Simulation summary

compound, system, theory, remark, ionisation energy [eV]
PtSe2, "sheet, +2.4% biaxial strain in its plane", GGA-PBE, -, 5.66
Sb2STe2, sheet, PBE+D3, doubtful, 6.20
SnNiO₂Cl₂, "freestanding sheet, uniaxially strained by +1.5% along a shortest lattice vector, transverse dimensions unchanged", HSEsol, doubtful, 5.97
WMoS2Te2, sheet, HSE06 hybrid DFT, doubtful, 4.71